Computed values

* m-HfO2, Nb incorporated on the Hf sublattice complexed with Si incorporated on the Hf sublattice (Nb_Hf–Si_Hf), charge 0, spin 1/2, about C1 symmetry, nucleus: O with 1 Nb at 2.01 Å and 2 Hf at 2.15 to 2.18 Å, 2.01 Å from the atom with the most spin: PBEsol on HSE06 geometries isotropic part of the ¹⁷O hyperfine tensor 3.24 MHz, anisotropic ¹⁷O hyperfine coupling constant b (A∥ = a + 2b) -2.89 MHz, eQV_zz/h at the ¹⁷O nucleus -0.96 MHz, Voronoi spin population of the atom 0.022 electrons
* bixbyite In2O3, F incorporated on the O sublattice complexed with Zn incorporated on the In sublattice (F_O–Zn_In), lowest formation energy configuration for each q: r2SCAN (remark: not checked against measurements) charge-state transition level (+1/0) referenced to the VBM 0.21 eV, pressure derivative of the (+1/0) level position above the valence-band maximum 4 meV/GPa, shift per unit pressure of the (+1/0) trap depth measured from the conduction band edge, E_C − E_T 30 meV/GPa